Simulation summary

According to PBEsol ΔSCF on r2SCAN+rVV10 geometries, a C atom (in a molecule with no bond to the surface; bonded to 2 H, N and C; one of 8 alike) of intact adsorbed Hf(NEt2)4 on α-cristobalite SiO₂(101) surface with 4.9 single silanol groups per nm² (coverage 0.61 per nm²) (remark: not checked against measurements; at best metastable, as a reacted form is lower) has a core-level C 1s binding-energy shift (relative to C bonded to 2 H, N and C in gaseous Hf(NEt2)4) of 0.37 eV.
According to HSE06 ΔSCF on r2SCAN+rVV10 geometries, a C atom (bonded to 3 H and Pt; one of 3 alike) of intact adsorbed Pt(MeCp)Me3 on bare, unpassivated amorphous InGaZnO₄ (coverage 0.86 per nm²) (remark: not checked against measurements; one small patch, and a learned potential made the glass) has a core-level C 1s binding-energy shift (relative to C bonded to 3 H and Pt in gaseous Pt(MeCp)Me3) of 0.78 eV.
According to PBEsol ΔSCF on r2SCAN+rVV10 geometries, a C atom (bonded to H and 2 O) of intact adsorbed HCOOH on clean anatase TiO₂(101) (coverage 0.86 per nm²) (remark: not checked against measurements; less sure, as electrons probably drifted into a level that the hole pulls down) has a core-level C 1s binding-energy shift (relative to C bonded to H and 2 O in gaseous HCOOH) of -0.92 eV.
At the r2SCAN ΔSCF on r2SCAN+rVV10 geometries level, a C atom (in C9H9O3Ru; bonded to O and Ru) of the adsorbed product of the step Ru(dmbd)(CO)3 → C9H9O3Ru* + H* (Ru(dmbd)(CO)3 dissociates at a C-H bond of one of the diene's methyls; dmbd = 2,3-dimethylbutadiene) on Ru(0001), with a quarter layer of O in hcp hollows (2×2) (coverage 0.99 per nm²) (remark: not checked against measurements; the product may have lower forms) shows a core-level C 1s binding-energy shift (relative to C bonded to O and Ru in gaseous Ru(dmbd)(CO)3, after adding the adsorbate-free surface's work function) of -1.04 eV, an initial-state part of the C 1s shift (relative to C bonded to O and Ru in gaseous Ru(dmbd)(CO)3, after adding the adsorbate-free surface's work function) of 1.30 eV and a final-state (screening) part of the C 1s shift (relative to C bonded to O and Ru in gaseous Ru(dmbd)(CO)3, after adding the adsorbate-free surface's work function) of -2.34 eV.
At the PBEsol ΔSCF on r2SCAN+rVV10 geometries level, a C atom (bonded to 3 H and Si; one of 6 alike) of intact adsorbed SiMe3(NHSiMe3) on clean α-Al₂O₃(0001) (coverage 0.73 per nm²) (remark: not checked against measurements) shows a core-level C 1s binding-energy shift (relative to C bonded to 3 H and Si in gaseous SiMe3(NHSiMe3)) of -0.41 eV.
At the r2SCAN ΔSCF on r2SCAN+rVV10 geometries level, a C atom (bonded to H, O and 2 C) of intact adsorbed AlMe2(OiPr) on Si(100)-(2×1) slab with one OH at the same end of every dimer in a row and one H at the opposite end (coverage 0.85 per nm²) (remark: not checked against measurements) shows a core-level C 1s binding-energy shift (relative to C bonded to H, O and 2 C in gaseous AlMe2(OiPr)) of -1.45 eV, an initial-state part of the C 1s shift (relative to C bonded to H, O and 2 C in gaseous AlMe2(OiPr)) of -0.14 eV and a final-state (screening) part of the C 1s shift (relative to C bonded to H, O and 2 C in gaseous AlMe2(OiPr)) of -1.31 eV.
According to r2SCAN ΔSCF on r2SCAN+rVV10 geometries, a C atom (in C4H4S; bonded to H and 2 C, and to Ru of the surface) of reacted thiophene (rearranged) on bare RuAl(110) (coverage 1.00 per nm²) (remark: not checked against measurements; other products may be lower) has a core-level C 1s binding-energy shift (relative to C bonded to H and 2 C in gaseous thiophene, after adding the adsorbate-free surface's work function) of -1.34 eV, an initial-state part of the C 1s shift (relative to C bonded to H and 2 C in gaseous thiophene, after adding the adsorbate-free surface's work function) of 1.65 eV and a final-state (screening) part of the C 1s shift (relative to C bonded to H and 2 C in gaseous thiophene, after adding the adsorbate-free surface's work function) of -2.99 eV.
According to PBEsol ΔSCF on r2SCAN+rVV10 geometries, a C atom (bonded to 3 H and C) of intact adsorbed HNEtMe on clean NiSi(010) (Pnma setting, b the shortest axis) (coverage 0.89 per nm²) (remark: not checked against measurements; the thin slab distorts; the surface is metastable, as it has a lower form; the hole is probably overscreened in this small cell) has a core-level C 1s binding-energy shift (relative to C bonded to 3 H and C in gaseous HNEtMe, after adding the adsorbate-free surface's work function) of -0.09 eV.
According to r2SCAN ΔSCF on r2SCAN+rVV10 geometries, a C atom (in CH3; bonded to 3 H, and to Si of the surface; one of 3 alike) of reacted AlMe3 (split into Al (on N) and 3 × CH3 (on Si)) on clean β-Si₃N₄(0001) surface (coverage 0.67 per nm²) (remark: not checked against measurements; the surface is metastable, as it has a lower form; other products may be lower) has a core-level C 1s binding-energy shift (relative to C bonded to 3 H and Al in gaseous AlMe3) of -0.03 eV, an initial-state part of the C 1s shift (relative to C bonded to 3 H and Al in gaseous AlMe3) of 1.24 eV and a final-state (screening) part of the C 1s shift (relative to C bonded to 3 H and Al in gaseous AlMe3) of -1.27 eV.
At the r2SCAN ΔSCF on r2SCAN+rVV10 geometries level, a C atom (in CH2; bonded to 2 H, and to 2 Ir of the surface) of the adsorbed product of the step Me* → CH2* + H* (earlier: Me is adsorbed alone) on bare Ir(111) (coverage 0.98 per nm²) (remark: not checked against measurements; the product may have lower forms) shows a core-level C 1s binding-energy shift (relative to C bonded to 4 H in gaseous CH4, after adding the adsorbate-free surface's work function) of -2.26 eV, an initial-state part of the C 1s shift (relative to C bonded to 4 H in gaseous CH4, after adding the adsorbate-free surface's work function) of 2.40 eV and a final-state (screening) part of the C 1s shift (relative to C bonded to 4 H in gaseous CH4, after adding the adsorbate-free surface's work function) of -4.66 eV.
According to PBEsol ΔSCF on HSE06 geometries, a C atom (bonded to 4 Si at 1.81 to 1.99 Å; 1.8 Å from the defect's centre; 1.2 Å into the 4H-SiC from the interface at the Si face (0001) of 4H-SiC) at a Si dangling bond (backed by three C) (charge +1; 1.1 Å into the 4H-SiC from the interface at the Si face (0001) of 4H-SiC) in a stack of 4H-SiC with SiO₂ films on its polar faces (model 2) (remark: atoms' shifts narrowly missed their lab check; one small model of the interface) has a core-level C 1s binding-energy shift (relative to the same atom without the defect) of 0.89 eV, an initial-state part of the C 1s shift (relative to the same atom without the defect) of 0.99 eV and a final-state (screening) part of the C 1s shift (relative to the same atom without the defect) of -0.10 eV.
According to r2SCAN ΔSCF on r2SCAN+rVV10 geometries, a C atom (bonded to 3 H and C; one of 2 alike) of intact adsorbed acetylacetone (enol) on bare (100) face of MgO (coverage 0.71 per nm²) (remark: not checked against measurements; at best metastable, as a reacted form is lower) has a core-level C 1s binding-energy shift (relative to C bonded to 3 H and C in gaseous Hacac, 1.50 Å from its heavy neighbour) of -0.42 eV, an initial-state part of the C 1s shift (relative to C bonded to 3 H and C in gaseous Hacac, 1.50 Å from its heavy neighbour) of 0.52 eV and a final-state (screening) part of the C 1s shift (relative to C bonded to 3 H and C in gaseous Hacac, 1.50 Å from its heavy neighbour) of -0.94 eV.
At the RPBE ΔSCF on r2SCAN+rVV10 geometries level, a C atom (bonded to H and 2 C; one of 4 alike) of intact adsorbed MgCp2 on bare Cu(111) (coverage 1.14 per nm²) (remark: not checked against measurements; partly dissociated, with a bond stretched by over 18%; at best metastable, as a reacted form is lower) shows a core-level C 1s binding-energy shift (relative to C bonded to H, 2 C and Mg in gaseous MgCp2, after adding the adsorbate-free surface's work function) of -1.49 eV.
According to PBEsol ΔSCF on r2SCAN+rVV10 geometries, a C atom (in C3H7O2; bonded to 3 H and C) of reacted EtCOOH (turned into C3H7O2 (with H from the slab, on Si)) on Si₀.₅Ge₀.₅(100)-(2×1):H with one H per dimer atom (coverage 0.82 per nm²) (remark: not checked against measurements; one random arrangement of the alloy; other products may be lower) has a core-level C 1s binding-energy shift (relative to C bonded to 3 H and C in gaseous EtCOOH) of -1.17 eV.
At the PBEsol ΔSCF on r2SCAN+rVV10 geometries level, a C atom (in C6H18N3O3Zr; bonded to 2 H, N and O) of the adsorbed product of the step O-Zr(NMe2)3* + O3 → O-Zr(NMe2)2(NMeCH2-OOOH)* (earlier: Zr(NMe2)4 binds at O-H and loses NMe2 as HNMe2) on hydroxylated monoclinic ZrO₂(1̄11) surface (4.5 bridging OH/nm²) (coverage 0.75 per nm²) (remark: not checked against measurements; the product may have lower forms) shows a core-level C 1s binding-energy shift (relative to C bonded to 3 H and N in gaseous Zr(NMe2)4) of 0.72 eV.
At the HSE06 ΔSCF on r2SCAN+rVV10 geometries level, a C atom (bonded to 3 H and C) of intact adsorbed EtOH on fluorinated monoclinic HfO₂(1̄11) surface (18.3 F/nm²) (coverage 0.76 per nm²) (remark: not checked against measurements; the surface is metastable, as it has a lower form; a bond of the surface opens) shows a core-level C 1s binding-energy shift (relative to C bonded to 3 H and C in gaseous EtOH) of 0.35 eV.
According to PBEsol ΔSCF on r2SCAN geometries, As on C's site next to interstitial C in C (Fd-3m) (charge -1, atom: C with 3 C at 1.33 to 1.38 Å, part of the defect) (remark: such values missed their lab check) has a core-level C 1s binding-energy shift (relative to the perfect crystal) of -6.05 eV.
At the RPBE ΔSCF on r2SCAN+rVV10 geometries level, a C atom (bonded to 3 C and Ru; one of 2 alike) of intact adsorbed tricarbonyl(2,3-dimethylbutadiene)ruthenium on Mo(110), with half a layer of O in threefold hollows (2×1) (coverage 0.89 per nm²) (remark: not checked against measurements; at best metastable, as a reacted form is lower) shows a core-level C 1s binding-energy shift (relative to C bonded to 3 C and Ru in gaseous Ru(dmbd)(CO)3, after adding the adsorbate-free surface's work function) of -1.31 eV.
According to r2SCAN ΔSCF on r2SCAN+rVV10 geometries, a C atom (bonded to N and 2 C; 4.2 Å above the adsorbate-free surface's top heavy atom) of intact adsorbed benzotriazole on bare (100) face of TiN (coverage 0.86 per nm²) (remark: not checked against measurements; the hole is probably overscreened in this small cell; a charge-transfer final state, so the main line may lie higher) has a core-level C 1s binding-energy shift (relative to C bonded to N and 2 C in gaseous benzotriazole, 1.36, 1.39 and 1.41 Å from its heavy neighbours, after adding the adsorbate-free surface's work function) of -2.58 eV and a final-state (screening) part of the C 1s shift (relative to C bonded to N and 2 C in gaseous benzotriazole, 1.36, 1.39 and 1.41 Å from its heavy neighbours, after adding the adsorbate-free surface's work function) of -2.48 eV.
At the RPBE ΔSCF on r2SCAN+rVV10 geometries level, a C atom (in C8H24N4Ta; bonded to 3 H and N, and to Ti of the surface) of reacted Ta(NMe2)5 (split into C8H24N4Ta (on Si and Ti) and C2H6N (on Ti)) on bare C54-phase TiSi₂(001) (coverage 0.64 per nm²) (remark: not checked against measurements; the thin slab distorts; the surface is metastable, as it has a lower form; other products may be lower) shows a core-level C 1s binding-energy shift (relative to C bonded to 3 H and N in gaseous Ta(NMe2)5, after adding the adsorbate-free surface's work function) of -0.97 eV.
At the r2SCAN ΔSCF on r2SCAN+rVV10 geometries level, a C atom (bonded to 2 H, N and C) of intact adsorbed HNEtMe on bare NiAl(110) (coverage 1.08 per nm²) (remark: not checked against measurements; the hole is probably overscreened in this small cell) shows a core-level C 1s binding-energy shift (relative to C bonded to 2 H, N and C in gaseous HNEtMe, after adding the adsorbate-free surface's work function) of -0.43 eV and a final-state (screening) part of the C 1s shift (relative to C bonded to 2 H, N and C in gaseous HNEtMe, after adding the adsorbate-free surface's work function) of -2.17 eV.